[r²SCAN+U shifted to the HSE06 gap] ordered Rb1.5Na0.5MnO4 (space group No. 164): refractive index at long wavelengths = 1.89, electronic permittivity = 3.56, refractive index at 589 nm = 2.06, birefringence at long wavelengths = 0.068, birefringence at 589 nm = 0.143, onset of direct absorption at 1 per μm = 2.01 eV
[r²SCAN+U] Mn6O5F7 (space group No. 1): other spins edge below the valence band top = 1.52 eV, other spins edge above the conduction band bottom = 2.56 eV
[r²SCAN] RuTaO4 (space group No. 109): mean Bader charge (Ru) = 1.62 e, mean Bader charge (Ta) = 2.98 e, mean Bader charge (O) = -1.15 e
[r²SCAN] Sc6Cu2Ag (space group No. 71): plasma frequency = 1.69 eV, rms Fermi velocity = 1.48 ×10⁵ m/s, resistivity times mean free path = 27.8 ×10⁻¹⁶ Ω m², lowest plasma frequency = 1.49 eV, highest plasma frequency = 1.92 eV, resistivity times mean free path along best axis = 22.1 ×10⁻¹⁶ Ω m²
[r²SCAN] ScNi6Al6 (space group No. 71): elastic constant (C11) = 299 GPa, elastic constant (C12) = 73.5 GPa, elastic constant (C13) = 88.9 GPa, elastic constant (C22) = 341 GPa, elastic constant (C23) = 70.9 GPa, elastic constant (C33) = 308 GPa
[r²SCAN] YSc2Ir9 (space group R-3m): volume = 16.9 Å³/atom
[r²SCAN] PrRuSi2 (space group No. 11): states at the Fermi level = 0.39 per eV per atom
[r²SCAN] Mn3FeSi4 (space group No. 146): elastic constant (C15) = 3.1 GPa
[r²SCAN] BaIn2Si3O10 (space group No. 11): volume = 12.8 Å³/atom
[r²SCAN] Ca2Pd2Al (space group Fdd2): electrons per atom (filled shells, Pd 4d) = 9.5, band centre from the Fermi level (filled shells, Pd 4d) = -3.26 eV, electrons per atom (filled shells, Al 3p) = 2.7, band centre from the Fermi level (filled shells, Al 3p) = -2.30 eV
[r²SCAN] HfZrCo (space group Fddd): resistivity times mean free path along worst axis = 23.7 ×10⁻¹⁶ Ω m²
[r²SCAN+rVV10] Th6OsCl15 (space group No. 229): net moment = 0.05 μB/atom